Simulation summary

According to optB88-vdW//rev-vdW-DF2, the reaction Ru(dmbd)(CO)3* → Ru(CH3C(CH2)C(CH2)CH2)(CO)3* + H* on Al-terminated RuAl(100) precovered with 1.9 CH3CH(CH2)CH3 per nm² (1.61 nm² cell, dmbd: 2,3-dimethylbutadiene) (remark: the same calculation in rev-vdW-DF2 missed its lab check on clean surfaces' barriers; DFT didn't follow the whole path) has an activation barrier from the adsorbed reactant of 1.41 eV.

At the optB88-vdW//rev-vdW-DF2 level, CH3CH2I(ads) → CH2CH2I(ads) + H(ads) on Mo(110) at a Cl precoverage of 8.9 nm⁻² (lateral cell area: 1.12 nm²) (remark: the same calculation in rev-vdW-DF2 missed its lab check on clean surfaces' barriers; the barrier may be too high, as the path starts above the reactants' lowest state; the layer rearranges into a higher form than its reference, and a lower one may exist) shows an activation barrier from the adsorbed reactant of 1.87 eV and an energy of the transition state relative to the gas-phase reactant of 1.43 eV.

At the rev-vdW-DF2 level, the reaction Ni(tmeda)Cl2* → Ni(CH3N(CH2)CH2CH2N(CH3)CH3)Cl2* + H* on Al/Ni-terminated NiAl(110) precovered with 7.3 CH3 per nm² (1.64 nm² cell, tmeda: tetramethylethylenediamine) (remark: this method missed its lab check on clean surfaces' barriers; further bonds break past the saddle) shows an activation barrier from the adsorbed reactant of 1.29 eV and an energy of the transition state less that on the clean surface, both relative to the gas of 0.44 eV.

According to optB88-vdW//rev-vdW-DF2, HCOOH(ads) → COOH(ads) + H(ads) on Ir(211) at a F precoverage of 12.8 nm⁻² (lateral cell area: 1.09 nm²) (remark: the same calculation in rev-vdW-DF2 missed its lab check on clean surfaces' barriers; the layer rearranges into a higher form than its reference, and a lower one may exist) has an activation barrier from the adsorbed reactant of 1.50 eV and a reverse activation barrier from the separately adsorbed products of 1.41 eV.

At the r²SCAN+rVV10//rev-vdW-DF2 level, Ni(CH2CHCH2)2* ⟶ Ni(CH2CHCH2)* + CH2CHCH2* on Ni/Si-terminated NiSi(111) with a CH3 areal density of 5.2 per nm² (lateral cell area: 1.16 nm²) (remark: the same calculation in rev-vdW-DF2 missed its lab check on clean surfaces' barriers; the saddle has no imaginary mode on a rigid slab; the surface itself rearranges; the layer rearranges into a higher form than its reference, and a lower one may exist; getting through the layer probably has a higher barrier; the saddle is mainly another motion than the bond's breaking) shows an activation barrier from the adsorbed reactant of 0.21 eV and an energy of the transition state relative to the gas-phase reactant of -0.34 eV.

According to r²SCAN+rVV10//rev-vdW-DF2, SiH4(ads) → SiH3(ads) + H(ads) on Me-amd-precovered (3.2 nm⁻²) Co/Si-terminated CoSi(100) (1.56 nm² cell, Me-amd: N,N'-dimethylacetamidinate) (remark: the same calculation in rev-vdW-DF2 missed its lab check on clean surfaces' barriers; it may split as it lands; the layer has a lower arrangement that the search missed; the slab's lower magnetic state isn't used) has an activation barrier from the adsorbed reactant of 0.39 eV.

According to RPBE//rev-vdW-DF2, the reaction Rh(hfac)(CO)2* → Rh(CO)2* + hfac* on Rh(211) precovered with 5.6 CH3 per nm² (1.78 nm² cell, hfac: hexafluoroacetylacetonate) (remark: a lower path may have been missed; only an estimate, as no saddle converged; DFT didn't follow the whole path; the reactant is unbound in this method, so this means little) has an activation barrier from the adsorbed reactant of 0.80 eV.

According to rev-vdW-DF2, the reaction Ru(cymene)(chd)* → Ru(cyclo[CH2CHCHCHCHCH])(cymene)* + H* on Ru(0001) precovered with 7.5 O per nm² (1.59 nm² cell, chd: 1,3-cyclohexadiene, cymene: p-cymene) (remark: this method missed its lab check on clean surfaces' barriers; includes a transfer of charge that depends on the cell, and is probably overstated) has an activation barrier from the adsorbed reactant of 0.51 eV.

At the rev-vdW-DF2 level, AlCl3F(ads) → AlCl3(ads) + F(ads) on Al-terminated D023-ZrAl3(110) (remark: this method missed its lab check) shows an activation barrier from the adsorbed reactant of 0.15 eV.

According to r²SCAN+rVV10//rev-vdW-DF2, the reaction Hf(HCl)Cp2(NH)Cl* → HfCp2(NH)Cl* + HCl* on Hf/N-terminated HfN(100) (remark: the same calculation in rev-vdW-DF2 missed its lab check; an adsorbate's ring lies on the surface, and has nearly left its metal; the barrier may be far too high, as the path may not begin at the reactant's lowest pose; a reactant or product has no intact minimum) has an activation barrier from the adsorbed reactant of 2.07 eV.